DFT results

BaTe₂O₆ (Cmcm, #63) was studied in r2SCAN, where its minimum Te–O interatomic distance equals 1.83 Å and its minimum Ba–O interatomic distance equals 2.88 Å.
Ba₈P₃NBr₄ (R3̄m, #166) was studied in r²SCAN+rVV10, where its minimum Ba–N interatomic distance equals 2.91 Å, its minimum Ba–P interatomic distance equals 3.12 Å and its minimum Ba–Br interatomic distance equals 3.44 Å.
Within r²SCAN+rVV10, Cs₃SbSeS₃ (R3c, #161) is found to have a minimum Sb–S interatomic distance of 2.36 Å, a minimum Sb–Se interatomic distance of 2.48 Å and a minimum Cs–S interatomic distance of 3.46 Å.
Ba₂Ag₅GaAl₄ (Amm2, #38) was studied in r2SCAN, where its minimum Ag–Al interatomic distance equals 2.63 Å, its minimum Ag–Ga interatomic distance equals 2.71 Å and its minimum Ba–Ag interatomic distance equals 3.44 Å.
Within r2SCAN, Ba₂CeAg₅S₆ (C2/m, #12) is found to have a minimum Ag–S interatomic distance of 2.40 Å, a minimum Ce–S interatomic distance of 2.87 Å and a minimum Ba–S interatomic distance of 3.19 Å.
Within r²SCAN+rVV10, TlAgPb₂Cl₆ (R3, #146) is found to have a minimum Ag–Cl interatomic distance of 2.70 Å, a minimum Pb–Cl interatomic distance of 2.84 Å and a minimum Tl–Cl interatomic distance of 3.08 Å.
Within r2SCAN, V4Cr2Ge3C3 (C2/c) is found to have a minimum V–C interatomic distance of 2.02 Å, a minimum Cr–C interatomic distance of 2.04 Å and a minimum Cr–Ge interatomic distance of 2.57 Å.
Rb₃Li₂UCl₉ (P3̄m1, #164) was studied in r²SCAN+U, where its minimum Li–Cl interatomic distance equals 2.35 Å, its minimum U–Cl interatomic distance equals 2.62 Å and its minimum Rb–Cl interatomic distance equals 3.35 Å.
Within r²SCAN+rVV10, Rb₂Er₂PaS₆ (C2/m, #12) is found to have a minimum Er–S interatomic distance of 2.72 Å, a minimum Pa–S interatomic distance of 2.74 Å and a minimum Rb–S interatomic distance of 3.32 Å.
Within r2SCAN, SrRhCuSb₂ (P4/nmm, #129) is found to have a minimum Rh–Sb interatomic distance of 2.62 Å, a minimum Cu–Sb interatomic distance of 2.69 Å and a minimum Sr–Sb interatomic distance of 3.44 Å.
Within r2SCAN, CeNiSiH₂ (P6₃/mmc, #194) is found to have a minimum Ni–H interatomic distance of 1.59 Å, a minimum Ni–Si interatomic distance of 2.36 Å and a minimum Ce–H interatomic distance of 2.39 Å.
Within r2SCAN, ScFe₃Rh₄ (P4/mmm, #123) is found to have a minimum Fe–Rh interatomic distance of 2.60 Å and a minimum Sc–Rh interatomic distance of 2.67 Å.
RbLiNpCl₆ (P3̄1c, #163) was studied in r²SCAN+U, where its minimum Li–Cl interatomic distance equals 2.60 Å, its minimum Np–Cl interatomic distance equals 2.62 Å and its minimum Rb–Cl interatomic distance equals 3.30 Å.
Am₄Ti₄O₉S₄ (Cm, #8) was studied in r2SCAN, where its minimum Ti–O interatomic distance equals 1.81 Å, its minimum Am–O interatomic distance equals 2.37 Å and its minimum Ti–S interatomic distance equals 2.49 Å.
Within r²SCAN+rVV10, Rb3AgCu2Br8 (P-3m1) is found to have a minimum Cu–Br interatomic distance of 2.29 Å, a minimum Ag–Br interatomic distance of 2.73 Å and a minimum Rb–Br interatomic distance of 3.27 Å.
Within r2SCAN, EuAl₂Ge₂ (P3̄m1, #164) is found to have a minimum Al–Ge interatomic distance of 2.55 Å and a minimum Eu–Ge interatomic distance of 3.10 Å.
Within r2SCAN, Rb₅PuO₆ (C2/m, #12) is found to have a minimum Pu–O interatomic distance of 2.02 Å and a minimum Rb–O interatomic distance of 2.77 Å.
FeCo₂CuN (P4/mmm, #123) was studied in r2SCAN, where its minimum Co–N interatomic distance equals 1.86 Å, its minimum Fe–N interatomic distance equals 1.90 Å and its minimum Fe–Cu interatomic distance equals 2.63 Å.
Within r2SCAN, Mg₃Si₂ (P4₃2₁2, #96) is found to have a NN Si–Si separation of 2.41 Å and a minimum Mg–Si interatomic distance of 2.73 Å.
Within r²SCAN+U, La₂Mn₂O₇ (Fd3̄m, #227) is found to have a minimum Mn–O interatomic distance of 1.96 Å and a minimum La–O interatomic distance of 2.23 Å.
Within r2SCAN, TiPd₄In₃ (P4/mmm, #123) is found to have a minimum Pd–In interatomic distance of 2.75 Å and a minimum Ti–Pd interatomic distance of 2.75 Å.
Ac₃PtO₆ (P2/m, #10) was studied in r2SCAN, where its minimum Pt–O interatomic distance equals 1.99 Å and its minimum Ac–O interatomic distance equals 2.41 Å.
Within r²SCAN+rVV10, BaAg₂Sb₂ (P4/nmm, #129) is found to have a minimum Ag–Sb interatomic distance of 2.72 Å and a minimum Ba–Sb interatomic distance of 3.64 Å.
PaSi₂ (P6/mmm, #191) was studied in r2SCAN, where its NN Si–Si separation equals 2.33 Å and its minimum Pa–Si interatomic distance equals 3.05 Å.